4H-SiC (space group P63mc), F on C's site next to vanadium (V, which isn't a vacancy) on Si's site, 4H polytype, charge +3, spin 1/2, on the quasi-cubic site of C and the quasi-cubic site of Si, about C1 symmetry, nucleus: V with 4 C at 1.89 to 2.18 Å and 3 Si at 2.56 to 2.62 Å, part of the defect and with the most spin / r²SCAN on HSE06 geometries (remark: not checked against measurements) / quadrupole coupling eQVzz/h of ⁵¹V: -10.1 MHz
m-HfO₂, vanadium incorporated on the hafnium sublattice, charge -2, spin 3/2, about C1 symmetry, nucleus: V with 6 O at 2.04 to 2.29 Å, part of the defect and with the most spin / DD-PBE0 on HSE06 geometries (remark: not checked against measurements) / quadrupole coupling eQVzz/h of ⁵¹V: 0.82 MHz